Crystal & Symmetry & System & Functional & Result \\
\hline
tetragonal Ga5NiSc & P4/mmm & - & r2SCAN & incompressibility 97 GPa \\
rhombohedral VNb2Ta2C5 & R3m & +0.75% (0001) biaxial strain & MACE-MPA-0 (machine-learned potential) & strain energy 2.224 meV/atom; half-trace of the in-plane stress tensor (compression negative) 4.321 GPa \\
Cu2CdSnTe4 & I-42m & +3% uniaxial strain along [100] & MACE-MPA-0 (machine-learned potential) & average volume per atom 31.4 A^3/atom \\
Ti2S3Te & P3m1 & - & r2SCAN+D3(BJ) & average volume per atom 21.0 A^3/atom \\